Simulation summary

Crystal; Theory; Remark; Result
amorphous Ge28Sb27Te39Se6; r2SCAN+rVV10; "a learned potential made the glass; this method failed its lab check; its conductivities tend to be low"; AF thermal conductivity at 600 K 0.166 W/mK
amorphous 74.2TiO2–18.2Al2O3–7.5Ta2O5 (mol%); r2SCAN+rVV10; "a learned potential made the glass; this method failed its lab check; its conductivities tend to be low"; "AF thermal conductivity at 100 K 0.466 W/mK; AF thermal conductivity at 150 K 0.700 W/mK; AF thermal conductivity at 200 K 0.876 W/mK; AF thermal conductivity at 250 K 1.01 W/mK; AF thermal conductivity at 400 K 1.22 W/mK; AF thermal conductivity at 500 K 1.29 W/mK"
amorphous 35.9GeO2–29.3TiO2–26.1SiO2–8.7Ta2O5 (mol%); r2SCAN+rVV10; "a learned potential made the glass; this method failed its lab check; its conductivities tend to be low"; "AF thermal conductivity at 100 K 0.361 W/mK; AF thermal conductivity at 150 K 0.472 W/mK; AF thermal conductivity at 200 K 0.546 W/mK; AF thermal conductivity at 250 K 0.600 W/mK; AF thermal conductivity at 400 K 0.697 W/mK; AF thermal conductivity at 500 K 0.733 W/mK"
amorphous Zn35Si30W20Sn15 oxide; r2SCAN+rVV10; "a learned potential made the glass; this method failed its lab check; its conductivities tend to be low"; AF thermal conductivity at 600 K 0.617 W/mK
amorphous 42.1Ta2O5–16.7La2O3–28.6SiO2–12.7TiO2 (mol%); r2SCAN+rVV10; "a learned potential made the glass; this method failed its lab check; its conductivities tend to be low"; "AF thermal conductivity at 100 K 0.335 W/mK; AF thermal conductivity at 150 K 0.446 W/mK; AF thermal conductivity at 200 K 0.528 W/mK; AF thermal conductivity at 250 K 0.588 W/mK; AF thermal conductivity at 400 K 0.693 W/mK; AF thermal conductivity at 500 K 0.728 W/mK"
amorphous 78.8SnO2–17.6Ga2O3–3.6In2O3 (mol%); r2SCAN+rVV10; "a learned potential made the glass; this method failed its lab check; its conductivities tend to be low"; "AF thermal conductivity at 100 K 0.459 W/mK; AF thermal conductivity at 150 K 0.621 W/mK; AF thermal conductivity at 200 K 0.733 W/mK; AF thermal conductivity at 250 K 0.811 W/mK; AF thermal conductivity at 400 K 0.935 W/mK; AF thermal conductivity at 500 K 0.973 W/mK"
amorphous 44.9La2O3–55.1HfO2 (mol%); r2SCAN+rVV10; "a learned potential made the glass; this method failed its lab check; its conductivities tend to be low"; "AF thermal conductivity at 100 K 0.415 W/mK; AF thermal conductivity at 150 K 0.548 W/mK; AF thermal conductivity at 200 K 0.639 W/mK; AF thermal conductivity at 250 K 0.699 W/mK; AF thermal conductivity at 400 K 0.789 W/mK; AF thermal conductivity at 500 K 0.815 W/mK"
amorphous Al0.65Ca0.19B0.16O1.302N0.069; r2SCAN+rVV10; "a learned potential made the glass; this method failed its lab check; its conductivities tend to be low"; "AF thermal conductivity at 100 K 0.491 W/mK; AF thermal conductivity at 150 K 0.721 W/mK; AF thermal conductivity at 200 K 0.886 W/mK; AF thermal conductivity at 250 K 1.00 W/mK; AF thermal conductivity at 400 K 1.20 W/mK; AF thermal conductivity at 500 K 1.26 W/mK"
amorphous Ag21Te79; r2SCAN+rVV10; "a learned potential made the glass; this method failed its lab check; its conductivities tend to be low"; AF thermal conductivity at 600 K 0.178 W/mK
amorphous 65.8ZnO–24.2Ga2O3–9.9SnO2 (mol%); r2SCAN+rVV10; "a learned potential made the glass; this method failed its lab check; its conductivities tend to be low"; AF thermal conductivity at 600 K 0.909 W/mK
amorphous B27N27H24Si22 (ρ = 2.616 g/cm³); r2SCAN+rVV10; "a learned potential made the glass; the glass is under strong stress; this method failed its lab check; its conductivities tend to be low"; "AF thermal conductivity at 100 K 0.417 W/mK; AF thermal conductivity at 150 K 0.649 W/mK; AF thermal conductivity at 200 K 0.827 W/mK; AF thermal conductivity at 250 K 0.962 W/mK; AF thermal conductivity at 400 K 1.21 W/mK; AF thermal conductivity at 500 K 1.29 W/mK"
amorphous 14.7Na2O–16.2K2O–18.4BaO–50.7P2O5 (mol%); r2SCAN+rVV10; "a learned potential made the glass; this method failed its lab check; its conductivities tend to be low"; "AF thermal conductivity at 100 K 0.292 W/mK; AF thermal conductivity at 150 K 0.340 W/mK; AF thermal conductivity at 200 K 0.369 W/mK; AF thermal conductivity at 250 K 0.391 W/mK; AF thermal conductivity at 400 K 0.433 W/mK; AF thermal conductivity at 500 K 0.449 W/mK"